r2SCAN run on B27 TiSi, dilute boron replacing silicon finished: dissolution energy at saturation = 1.12 eV, ΔV on adding the solute = -8.2 Å³ per solute atom
r2SCAN with HSE06 band edges run on scheelite-type BaMoO4 [I41/a], interstitial H (remark: further charges may be stable) finished: (+/-) level relative to the valence band maximum = 4.32 eV, (+/-) level's depth below the conduction band minimum = 1.26 eV
HSE06 run on double perovskite Sr₂InNbO₆(010) [P2₁/c, no. 14], O termination above O and Sr, from the bulk band edges finished: E_vac − E_CBM = 2.3 eV
r2SCAN with HSE06 band edges run on Aurivillius-phase Bi₂W₂O₉ [Pbcn, no. 60], lead replacing bismuth finished: zero-phonon line energy E_ZPL for capture of an electron by the defect with charge 0 = 2.56 eV, Franck–Condon relaxation energy on electron trapping by the 0 charge state = 0.88 eV, average phonon energy for electron capture in charge state 0 = 61 meV, Huang–Rhys factor S (lower bound, electron capture, q = 0) = 14.5, classical electron capture barrier ΔEb (initial charge 0) = 0.81 eV, free-to-bound emission peak (radiative electron capture, initial q = 0) = 1.68 eV
HSE06 run on luzonite-type Ga₀.₇₅Al₀.₂₅As, arsenic self-interstitial (remark: further charges may be stable) finished: (+/-) level relative to the valence band maximum = 1.01 eV, (+/-) level's depth below the conduction band minimum = 0.65 eV
r2SCAN+rVV10 with HSE06 band edges run on As₂Se₃ [C2/m, no. 12], tin replacing arsenic, Wyckoff position 4i (0.3, 0, 0.86) (remark: further charges may be stable) finished: (+/0) level relative to the valence band maximum = 0.95 eV, (+/0) level's depth below the conduction band minimum = 0.10 eV
r2SCAN with HSE06 band edges run on ordered Sn₀.₅Ge₀.₅O₂ [I4₁md, no. 109], aluminum replacing germanium (remark: further charges may be stable) finished: emission FWHM at 300 K for electron capture in charge state 0 = 0.64 eV
r2SCAN+rVV10 run on C₄H₈Li₂O₈(11̄1) [P1̄, no. 2], H (out of C₂H₃) termination above HO, HO, O, C₂H₂ (out of C₂H₃) and H finished: surface relaxation Δz of the outer H atoms (relative to the slab center, outward positive) = -0.64 Å
r2SCAN+U run on BaFeF4 [Cmc21], (110) surface, ending in F over Ba finished: empty surface state depth below EC = 0.37 eV, direction-averaged surface stress (tensile positive) = 0.1 N/m
r2SCAN run on CaLaMg(100) [P4/nmm, no. 129], CaLaMg termination above CaLaMg finished: specific surface energy = 0.7 J/m2
r2SCAN+U run on Sc₇V₉O₂₄(101̄) [P1, no. 1], Sc termination above Sc₂O₅, from the bulk band edges finished: E_vac − E_CBM = 2.5 eV
r2SCAN run on Y10Ge3Sb3 [P-62m], (10-11) surface, ending in half a plane of YGe over Y finished: direction-averaged surface stress (tensile positive) = 0.6 N/m
r2SCAN with HSE06 band edges run on ScGa3N4 [Cm], interstitial H, in the growth that favours it most finished: formation energy in the +1 charge state with the Fermi level at the valence band maximum = -0.87 eV, formation energy in the -1 charge state with the Fermi level at the valence band maximum = 4.61 eV
PBE0 run on α-Al₂O₃, carbon replacing aluminum paired with gallium replacing aluminum (remark: C_Al–Ga_Al(-4) has rearranged away from the named sites; the host may rearrange around C_Al–Ga_Al(-4); C_Al–Ga_Al(-4) may not be converged; C_Al–Ga_Al(-5) can rearrange into a lower defect; C_Al–Ga_Al(-5) has rearranged away from the named sites; the host may rearrange around C_Al–Ga_Al(-5); some electrons of C_Al–Ga_Al(-5) may be the host's own; C_Al–Ga_Al(-5) may not be converged) finished: (4-/5-) level relative to the valence band maximum = 8.30 eV
r2SCAN with HSE06 band edges run on Sr₂P₂S₆ [P2₁/c, no. 14], strontium vacancy (remark: further charges may be stable) finished: unpaired-spin count for q = +1 = 1, unpaired-spin count for q = -2 = 0.00
r2SCAN run on BaTi₄O₉(012) [Pmmn, no. 59], O termination above Ba (out of BaTi₂O), TiO₃, Ti, O, O, O, O, Ti₂O (out of BaTi₂O) and O, from the bulk band edges finished: E_vac − E_CBM = 3.3 eV